Simulation summary

At the transition-state theory on rev-vdW-DF2//r2SCAN+rVV10 (no better than guessing on published processes) level, the initial uptake of MoCl5 after the inhibitor pyridine (100 Pa; a full layer wherever it stays) on bare TiN(100) vs. amorphous SiO₂ (4.1 OH nm⁻²) (precursor supplied at 10 Pa) (remark: this method missed its lab check on sticking probabilities; first steps on ideal surfaces, not a film's selectivity; one patch of a glass that a learned potential made; the limits are for a further step that takes 1 s or no time; the slab has a lower form; this approach missed its lab check on selectivity; uptake on SiO2 may be too low; uptake on TiN(100) may be too high) shows a lower limit of log10 of the uptake rate on TiN(100) over that on SiO2 (400 °C) of -3.1 and a upper limit of log10 of the uptake rate on TiN(100) over that on SiO2 (400 °C) of 2.5.